DFT results

When MgCuAgF6 (P-31c) is calculated with r2SCAN, the VB1–VB2 splitting in the spin channel of the VBM is 0.03 eV. When TcOsLi4O6 (C2) is calculated with r2SCAN, the VB1–VB2 splitting in the spin channel of the VBM is 0.25 eV. We ran r2SCAN on TiGaSr2S5 (Cmc21) and found that its VB1–VB2 splitting in the spin channel of the VBM is 1.70 eV. We ran r2SCAN+U+rVV10 on RbPbMnCl5 (C2/c) and found that its VB1–VB2 splitting in the spin channel of the VBM is 0.23 eV. When GaCoIO6 (P-31c) is calculated with r2SCAN, the VB1–VB2 splitting in the spin channel of the VBM is 0.00 eV. When NbRb2Cl6 (I4/mmm) is calculated with r2SCAN+rVV10, the VB1–VB2 splitting in the spin channel of the VBM is 2.33 eV. When InMnBr2F (P4/mmm) is calculated with r2SCAN+U+rVV10, the VB1–VB2 splitting in the spin channel of the VBM is 0.33 eV. When Co(H2SeO3)2Cl2·2H2O (P21/c) is calculated with r2SCAN+U+rVV10, the VB1–VB2 splitting in the spin channel of the VBM is 0.00 eV. We ran r2SCAN+U+rVV10 on NH6FeP2O6 (P63mc) and found that its VB1–VB2 splitting in the spin channel of the VBM is 0.00 eV. When Ti2Mn3Co3O16 (Cm) is calculated with r2SCAN+U, the VB1–VB2 splitting in the spin channel of the VBM is 0.07 eV. We ran r2SCAN on Rb3Pd2F7 (I4/mmm) and found that its VB1–VB2 splitting in the spin channel of the VBM is 0.00 eV. When V2WO6 (P42/mnm) is calculated with r2SCAN+U, the VB1–VB2 splitting in the spin channel of the VBM is 0.00 eV. When RuAlBa2O6 (R-3m) is calculated with r2SCAN, the VB1–VB2 splitting in the spin channel of the VBM is 0.03 eV. When TcFr2Cl6 (Fm-3m) is calculated with r2SCAN+rVV10, the VB1–VB2 splitting in the spin channel of the VBM is 0.00 eV. We ran r2SCAN+U on WNaKF6 (P-31c) and found that its VB1–VB2 splitting in the spin channel of the VBM is 0.00 eV. We ran r2SCAN on Gd3OSF5 (Pm) and found that its VB1–VB2 splitting in the spin channel of the VBM is 0.01 eV. When Sr3CoSb2O9 (C2/m) is calculated with r2SCAN+U, the VB1–VB2 splitting in the spin channel of the VBM is 0.01 eV. We ran r2SCAN on Ra2Ag5CmS6 (C2/m) and found that its VB1–VB2 splitting in the spin channel of the VBM is 0.25 eV. We ran r2SCAN+rVV10 on ZnGdRbSe3 (Cmcm) and found that its VB1–VB2 splitting in the spin channel of the VBM is 0.00 eV. We ran r2SCAN+U on Li5Fe2(CO3)2(PO4)2 (P1) and found that its VB1–VB2 splitting in the spin channel of the VBM is 1.18 eV. We ran r2SCAN on La5Rh2O12 (C2/m) and found that its VB1–VB2 splitting in the spin channel of the VBM is 0.32 eV. When UY2Na3Te6 (C2/m) is calculated with r2SCAN+rVV10, the VB1–VB2 splitting in the spin channel of the VBM is 0.00 eV. We ran r2SCAN on NbTa2O6 (P42/mnm) and found that its VB1–VB2 splitting in the spin channel of the VBM is 0.00 eV. When SnCrTlCl6 (P312) is calculated with r2SCAN+U+rVV10, the VB1–VB2 splitting in the spin channel of the VBM is 0.06 eV.